Compound & Case & Method & Remark & Result \\
\hline
a-Si$_{3}$N$_{4}$ with 4.3 NH$_{2}$ sites and 4.3 NH sites per nm² of surface & C atom (in a molecule with no bond to the surface; bonded to 3 H and C; one of 2 alike) of intact adsorbed iPrOH, at a coverage of 0.86/nm² & r2SCAN+rVV10 & one small patch, and a learned potential made the glass; the surface is metastable, as it has a lower form & C–H bond length 1.09 Å; length of the C–C bond 1.52 Å; height z (z = 0 at the top heavy atom of the adsorbate-free surface) 1.3 Å \\
Cl/Si(100)-(2×1) (1 ML, one Cl per dimer atom) & C atom (in C13H17HfO; bonded to H, 2 C and Hf; one of 8 alike) of reacted Hf(MeCp)2Me(OMe) (split into C13H17ClHfO (with Cl from the slab, with no bond to the surface) and CH3 (on Si)), at a coverage of 0.42/nm² & r2SCAN+rVV10 & other products may be lower & C–H bond length 1.08 Å; minimum bond distance r$_{min}$(C–C) 1.41 Å; C-C bond length (max) 1.43 Å; C–Hf bond length 2.54 Å; height z (z = 0 at the top heavy atom of the adsorbate-free surface) 2.6 Å \\